[RPBE] fcc Ni, vacancy-assisted diffusion of substitutional Mo on Ni sites, path: the lowest for long-range travel (remark: a rival form or path lies close; this method missed its lab check): migration volume (positive if pressure raises the barrier) = -0.4 Å³, slope of the migration barrier with tensile biaxial strain in the (111) plane (minimum over orientations) = -14 meV/%, slope of the migration barrier with tensile biaxial strain in the (111) plane (maximum over orientations) = 27 meV/%, slope of the migration barrier with tensile strain under uniaxial stress along [100] (minimum over orientations) = -69 meV/%, slope of the migration barrier with tensile strain under uniaxial stress along [100] (maximum over orientations) = 37 meV/%
[r²SCAN+rVV10] β-Si3N4(0001) with 6.0 Si-H and 6.0 NH per nm², etch step (*N)2(*NH)SiH + H2O(g) → (*N)2(*NH)Si(OH) + H2(g) (H2O replacing H), 1.50 nm² cell: highest occupied level of the slab (before the step, relative to vacuum) = -5.15 eV, lowest unoccupied level of the slab (before the step, relative to vacuum) = -0.64 eV, change in the cell's outward dipole (at the transition state, from the surface before the step) = -0.10 e Å
[optB88-vdW//rev-vdW-DF2] IrCl3 adsorbate on the Si-terminated (011) surface of IrSi (axis setting b < a < c) precovered with 7.6 Cl atoms per nm², 1.57 nm² cell (remark: the same calculation in rev-vdW-DF2 missed its lab check on clean surfaces; the layer rearranges into a higher form than its reference, and a lower one may exist; an adsorbed state may be short-lived; a bond is so stretched that an adsorbate may be little more than its pieces; it may split as it lands): change in adsorption energy from the clean surface (positive if weaker) = 2.03 eV
[r²SCAN+rVV10] Hf0.5Zr0.5O2:Ba (Pca2₁, 3.12% cation-site substitution, 1.56% of O sites vacant for charge balance), (111) film at 0% biaxial strain, one quasi-random Zr16Hf15BaO63 cell, uniform polarization reversal with the polar and spacer layers swapping roles: mean travel of the anions relative to the cations = 0.540 Å, effective charge of an anion over its travel = -1.96 e
[transition-state theory on RPBE//r²SCAN+rVV10] α-cristobalite SiO2(101) surface with 4.9 single silanol groups/nm², reaction Mg-O-H* + Ti(OMe)4 → Mg-O-Ti(OMe)3* + MeOH (next cycle's ligand exchange; following O-H* + MgCp2 → O-Mg(C5H5)* + CpH and then O-Mg(C5H5)* + H2O → O-Mg(OH)* + CpH; the grafted Mg is bonded to two O and one OH of the surface), 1.63 nm² cell (remark: r2SCAN+rVV10 missed its lab check on barriers; the starting surface has a lower form): log10 of the rate constant of crossing the barrier in s⁻¹ (from the adsorbed state, 100 °C) = 4.1, log10 of the rate constant of crossing the barrier in s⁻¹ (from the adsorbed state, 200 °C) = 5.9, log10 of the rate constant of crossing the barrier in s⁻¹ (from the adsorbed state, 300 °C) = 7.1, log10 of the rate constant of crossing the barrier in s⁻¹ (from the adsorbed state, 400 °C) = 7.9
[DD-RSH-CAM] Al3YN4 [Cm, monoclinic], Mn dopant on an Al site, an ordered alloy, on the 2a site with 4 N neighbours at a mean 1.95 Å (remark: this method missed its lab check on levels): zero phonon line (electron capture at charge 0) = 2.55 eV, relaxation energy (electron capture at charge 0) = 0.81 eV, mean phonon energy (electron capture at charge 0) = 80 meV, lower bound on the Huang Rhys factor (electron capture at charge 0) = 10.1, classical barrier to nonradiative capture (electron capture at charge 0) = 0.93 eV, emission peak if radiative (electron capture at charge 0) = 1.74 eV
[transition-state theory on PBEsol with r²SCAN+rVV10's prefactor] single Zn adatom at a densely packed step edge of Ag(100) (remark: the same calculation in r2SCAN+rVV10 missed its lab check on barriers): rate per path of hopping on the terrace (25 °C) = 220000 s⁻¹, rate per path of hopping on the terrace (100 °C) = 6.4e+06 s⁻¹, rate per path of hopping on the terrace (250 °C) = 3e+08 s⁻¹, rate per path of hopping on the terrace (400 °C) = 2.5e+09 s⁻¹
[r²SCAN] amorphous In-Ga-Zn-O (In:Ga:Zn = 5:1:3), O atom (bonded to 2 In and 2 Zn; 2.55 Å from the defect) (the higher in coupling of 2 such) at an O vacancy with one H 3.0 Å away (charge -1; as H on metal; the missing O was bonded to 1 Ga and 2 Zn; the metals nearest to the vacant site are Ga at 1.6 Å, Zn at 1.7 Å, Zn at 2.0 Å, Zn at 3.0 Å and Zn at 3.2 Å) (remark: such values missed their lab check; a learned potential made the glass; it may ionize in a larger cell; metals trap two of the electrons, and in HSE06 such forms are almost never as stable as charge +1): quadrupole coupling C_Q of ¹⁷O = 2.56 MHz, field-gradient asymmetry η = 0.53
[RPBE//rev-vdW-DF2] elementary step PF2* + * → PF* + F* on Rh(100) (remark: not checked against measurements): reaction energy (each species adsorbed separately) = -0.53 eV
[ωB97X-D3(BJ)] gaseous Cr(CO)5(N2), name: pentacarbonyl(dinitrogen)chromium: shortest Cr-C distance (center to ligand) = 1.876 Å, longest Cr-C distance (center to ligand) = 1.914 Å, Cr-N distance (center to ligand) = 2.021 Å, smallest C-Cr-C angle = 89 degrees, largest C-Cr-C angle = 179 degrees, smallest C-Cr-N angle = 91 degrees
[HSE06+D3(BJ)] an O dangling bond (backed by one Al) near the interface of amorphous Al2O3 on monolayer WSe2, 1.1 Å into the amorphous Al2O3 from interface 2, total charge 0, reaction: O-H + H′2 → O-H′ + HH′ (remark: one path at one site in one model; not checked against measurements): energy of the initial state relative to the neutral passivated site alone and H2 in the gas = -0.13 eV, energy of the transition state relative to the neutral passivated site alone and H2 in the gas = 1.65 eV, energy of the final state relative to the neutral passivated site alone and H2 in the gas = -0.13 eV
[r²SCAN] amorphous ternary oxide containing gallium and zinc in a mole ratio of 5 to 1, Ga atom (bonded to 4 O; 3.59 Å from the defect) at an O vacancy (charge 0; the missing O was bonded to 2 Ga and 1 Zn; nearest metals Ga at 1.4 Å, Ga at 1.6 Å, Zn at 2.3 Å, Ga at 2.8 Å and Ga at 3.2 Å) (remark: such values missed their lab check; a learned potential made the glass): quadrupole coupling C_Q of ⁷¹Ga = -7.9 MHz, field-gradient asymmetry η = 0.19